Simulation summary

With revPBE+D3, we obtain for Li2GeO3 in Cmc21 (remark: the highest of several in any direction) a LO phonon at Γ of 876 cm⁻¹.
With r²SCAN, we obtain for rock-salt EuSe (remark: the same as its TO mode, since it is a metal in this method) a LO phonon at Γ of 134 cm⁻¹. Experiment gives EuSe (Fm-3m) a zone-centre LO phonon of 182 cm⁻¹ (cubic, 300 K, IR measurement).